DFT results

Within r²SCAN, the Mo-Au compound Mo₃Au₂ (I4/mmm, tetragonal) is found to have an enthalpy of formation of 0.19 eV per atom.
GeSSe (Cc, monoclinic) was studied in MS1, where its calculated Eg^dir equals 2.735 eV.
Within PET-OMat-S (machine-learned potential), Ga₃AlAsSb₃ (Pmm2, orthorhombic) is found to have a θD^el of 268.8 K.
Within r2SCAN+SOC, the Y-Au-Zn compound Y₃AuZn₂ (P4/mmm, tetragonal) is found to have a mean atomic volume of 22.7 Å³/atom.